{"formula": "MgV2O6", "sg": "C2/m", "case": "under 8 GPa pressure", "xc": "PBEsol", "directionally averaged hole effective mass (harmonic mean) [mₑ]": 1.798}
{"formula": "CsYHf2O6", "sg": "P4/mmm", "xc": "PBE", "remark": "doubtful", "directionally averaged hole effective mass (harmonic mean) [mₑ]": 1.557}
{"formula": "CdSnSi2O6", "sg": "C2/c", "case": "(001) in-plane biaxial strain of -1.2%", "xc": "TPSS", "directionally averaged hole effective mass (harmonic mean) [mₑ]": 1.300}
{"formula": "ordered Ge0.5Si2.5N4", "sg": "R-3m", "case": "under 3 GPa pressure", "xc": "GFN1-xTB (tight binding)", "remark": "doubtful", "directionally averaged hole effective mass (harmonic mean) [mₑ]": 3.221}
{"formula": "ordered Sc0.5Al0.5N", "sg": "Pna21", "case": "(100) in-plane biaxial strain of -2.25%", "xc": "LDA", "directionally averaged hole effective mass (harmonic mean) [mₑ]": 0.653}
{"formula": "Zr2PtNiSn2", "sg": "R3m", "xc": "AM05", "directionally averaged hole effective mass (harmonic mean) [mₑ]": 0.585}
{"formula": "GaAl3As4", "sg": "Cc", "xc": "LDA", "directionally averaged hole effective mass (harmonic mean) [mₑ]": 0.183}
{"formula": "SbI3", "sg": "P63", "case": "-2.4% [11-20] uniaxial strain", "xc": "r2SCAN+D3(BJ)", "directionally averaged hole effective mass (harmonic mean) [mₑ]": 3.280, "elastic strain energy [meV atom⁻¹]": 1.259, "uniaxial stress (+ tensile, − compressive) [GPa]": -0.389}
{"formula": "SiC", "sg": "P-6m2", "case": "+2% uniaxial strain along [1-100]", "xc": "LAK", "remark": "doubtful", "directionally averaged hole effective mass (harmonic mean) [mₑ]": 0.804, "lab value": "unstrained SiC (4H, P63mc): hole mass = 1 m_e (300 K)"}
{"formula": "wurtzite GaP", "sg": "P63mc", "case": "+2.4% uniaxial deformation along [11-20], cell otherwise fixed", "xc": "LDA", "directionally averaged hole effective mass (harmonic mean) [mₑ]": 0.233, "elastic strain energy [meV atom⁻¹]": 5.826, "uniaxial stress (+ tensile, − compressive) [GPa]": 3.859, "lab value": "unstrained GaP (sphalerite, F-43m): hole mass = 0.67 m_e"}
{"formula": "orthorhombic tridymite (SiO2)", "sg": "C2221", "case": "+4.5% uniaxial deformation along [010], cell otherwise fixed", "xc": "PBE+D4", "directionally averaged hole effective mass (harmonic mean) [mₑ]": 3.131}
{"formula": "defect chalcopyrite ZnIn2Te4", "case": "under 6 GPa pressure", "xc": "PBEsol", "directionally averaged hole effective mass (harmonic mean) [mₑ]": 0.143}
{"formula": "Y3Si6N11", "sg": "P4bm", "case": "under 1.5 GPa pressure", "xc": "PBE", "directionally averaged hole effective mass (harmonic mean) [mₑ]": 1.574}
{"formula": "Li2BiNbO6", "sg": "Amm2", "case": "+3% [010] uniaxial strain", "xc": "revPBE", "directionally averaged hole effective mass (harmonic mean) [mₑ]": 3.054}
{"formula": "cubic perovskite SrSnO3", "xc": "r²SCAN", "remark": "doubtful", "directionally averaged hole effective mass (harmonic mean) [mₑ]": 1.029}
{"formula": "Cs2Ge2Cl3Br3", "sg": "Cm", "case": "(001) in-plane biaxial strain of +1.2%", "xc": "LDA", "directionally averaged hole effective mass (harmonic mean) [mₑ]": 0.047, "elastic strain energy [meV atom⁻¹]": 1.394, "mean in-plane normal stress in the tension-positive convention [GPa]": 0.691}